[scalar-relativistic Hartree-Fock] isolated system of one neutral chromium atom and one neutral rubidium atom, lowest electronic state found, relative to the separate atoms (remark: not checked against measurements): potential energy of interaction with the atoms 0.25 Å apart = 9293.6 eV, potential energy of interaction with the atoms 0.3 Å apart = 6129.6 eV, potential energy of interaction with the atoms 0.35 Å apart = 4178.8 eV, potential energy of interaction with the atoms 0.4 Å apart = 2855.6 eV, potential energy of interaction with the atoms 0.45 Å apart = 2025.3 eV, potential energy of interaction with the atoms 0.5 Å apart = 1488.6 eV
[r²SCAN] Ta4N5 in I4/m, Ag substitutional on Ta (Ag_Ta) (remark: not checked against measurements): E_sol(Ag), μ_Ag = E_bulk(Ag), μ_Ta = E_bulk(Ta) = 5.07 eV
[r²SCAN] m-HfO2, H in an interstitial position complexed with a Sc substitutional on Hf (H_i–Sc_Hf), net spin 1 μB at charge -1 and 0 μB at charge -2 (remark: one charge is never the lowest (negative U); the pair isn't bound at some charges; from an extrapolated curve; such values missed their lab check): ΔE_rel at q = -2, initial geometry q = -1 = 3.03 eV
[r2SCAN+rVV10] monoclinic HfO2, space group P21/c, with Sn substituted on 3.12% of the cation sublattice, stress-free, one quasi-random Hf31SnO64 cell: average AIM (Bader) charge of Sn = 2.61 e, average AIM (Bader) charge of Hf = 2.72 e, average AIM (Bader) charge of O = -1.36 e
[PBEsol ΔSCF on r2SCAN+rVV10 geometries] β-Si3N4(0001) surface with 6.0 NH2 and 6.0 NH groups per nm², C atom (in C9H17HfN2; bonded to 3 H and N; one of 4 alike) of the adsorbed product of the step N-H* + HfCp(NMe2)3 → N-Hf(C5H5)(NMe2)2* + HNMe2, coverage 0.67 per nm² (remark: its lab check passed, but had no case like this; the product may have lower forms): C 1s BE (vs. E_vac of the adsorbate-free surface, one-point calibration to experiment) = 289.75 eV
[harmonic transition-state theory on r2SCAN+rVV10//rev-vdW-DF2] reaction HBr* + O* → OH* + Br* on Si-terminated hexagonal MoSi2(10-11) (remark: the same calculation in rev-vdW-DF2 missed its lab check on barriers; the surface itself rearranges): log10 of the reverse reaction rate per site in s⁻¹ at unit coverages and 300 °C = -0.5
[r²SCAN] amorphous In-Ga-Zn oxide (In:Ga:Zn = 1:3:6), O vacancy (charge +1; the missing O was bonded to 4 Zn; nearest metals Zn at 1.9 Å, Zn at 2.0 Å, Zn at 2.8 Å, Zn at 2.9 Å and Zn at 3.2 Å) (remark: not checked against measurements; a learned potential made the glass; this form is never the stable one in HSE06): rms EPR linewidth ΔB_rms (whole pattern, In, Ga and H hyperfine structure) = 4.5 mT, standard deviation σ of the entire In, Ga and H hyperfine pattern in ESR after removing the nucleus with the largest contribution = 3.4 mT, spin PR (fraction of the ~150-atom supercell) = 0.050
[harmonic transition-state theory on optB88-vdW//rev-vdW-DF2] reaction CH3CHC(O)CHCHCCH* + O* → CH2CHC(O)CHCHCCH* + OH* on the Mo(110) surface (remark: the same calculation in rev-vdW-DF2 missed its lab check on barriers): log10 of the forward rate constant in s⁻¹ at 200 °C, per site at unit coverages = -1.7, log10 of the forward rate constant in s⁻¹ at 300 °C, per site at unit coverages = 0.8, log10 of the forward rate constant in s⁻¹ at 400 °C, per site at unit coverages = 2.5, log10 of the reverse reaction rate per site in s⁻¹ at unit coverages and 300 °C = 5.9